{"formula": "amorphous 2:1:3 indium-gallium-zinc oxide", "case": "O atom (bonded to 1 In and 2 Zn; 3.28 Å from the defect) at an O vacancy (charge 0; the missing O was bonded to 1 Ga and 3 Zn; nearest metals Ga at 1.6 Å, Zn at 1.7 Å, Zn at 1.9 Å, Zn at 2.4 Å and Zn at 3.4 Å)", "xc": "r2SCAN meta-GGA", "remark": "not checked against measurements; a learned potential made the glass; with the core hole its sign may differ", "initial-state oxygen 1s core-electron binding energy minus its mean value in the film without defects [eV]": -0.08, "O 1s binding energy shift in the initial-state approximation, relative to the same atom without the defect [eV]": 0.12}
{"formula": "amorphous 2:3:1 indium-gallium-zinc oxide", "case": "O atom (bonded to 2 Ga and 2 Zn at 1.90 to 2.15 Å), defect-free, quenched sample 8", "xc": "r2SCAN meta-GGA", "remark": "such values missed their lab check; a learned potential made the glass; the sign means little, as η is near 1", "¹⁷O C_Q [MHz]": -2.49, "asymmetry parameter η of the electric field gradient tensor": 1}